Task: estimate the r2SCAN meta-GGA result for an In atom (bonded to 6 O; 2.51 Å from the defect) at interstitial H (charge -1; as H on metal; nearest metals In at 1.8 Å, In at 2.3 Å, In at 2.5 Å, In at 3.1 Å and In at 3.1 Å) in a-In-Zn-O (cation ratio In:Zn = 5:1) (remark: such values missed their lab check, which had only other elements; a learned potential made the glass; usually not the lowest form at this charge; includes a lasting rearrangement of the glass).
Answer: quadrupole coupling C_Q of ¹¹⁵In 264 MHz and field-gradient asymmetry η 0.67

Q: What does r2SCAN meta-GGA give for an In atom (bonded to 5 O; 3.67 Å from the defect) at an O vacancy holding one H (charge -1; as H on metal; the missing O was bonded to 4 In; nearest metals In at 1.9 Å, In at 2.1 Å, In at 2.4 Å, In at 2.9 Å and Ga at 3.5 Å) in amorphous oxide with a metal composition of In:Ga:Zn = 3:2:1 (remark: such values missed their lab check, which had only other elements; a learned potential made the glass; it may ionize in a larger cell; metals trap two of the electrons, and in HSE06 such forms are almost never as stable as charge +1)?
A: The quadrupole coupling C_Q of ¹¹⁵In is 260 MHz and the field-gradient asymmetry η is 0.58.

Q: What does LAK on r2SCAN geometries give for an In atom (bonded to 5 O and 1 H; to 6 O without the defect; 2.36 Å from the defect) (the lower in coupling of 2 such) at an O vacancy holding two H (charge +2; as one H on metal and a hydroxyl; the missing O was bonded to 2 In and 2 Ga; nearest metals Ga at 1.8 Å, In at 2.4 Å, Ga at 2.4 Å, In at 2.4 Å and Ga at 3.4 Å) in a-In-Ga-O (cation ratio In:Ga = 3:1) (remark: such values missed their lab check, which had only other elements; a learned potential made the glass)?
A: The quadrupole coupling C_Q of ¹¹⁵In is -275 MHz.

Q: What does r2SCAN meta-GGA give for an In atom (bonded to 5 O; 2.75 Å from the defect) at interstitial H (charge -1; as a hydroxyl; nearest metals Ga at 2.6 Å, In at 2.7 Å, In at 2.7 Å, In at 2.8 Å and Ga at 3.0 Å) in amorphous In-Ga oxide (In:Ga = 2:1) (remark: such values missed their lab check, which had only other elements; a learned potential made the glass; it may ionize in a larger cell; metals trap two of the electrons, and in HSE06 such forms are almost never as stable as charge +1; the sign means little, as η is near 1)?
A: The quadrupole coupling C_Q of ¹¹⁵In is 106 MHz and the field-gradient asymmetry η is 0.96.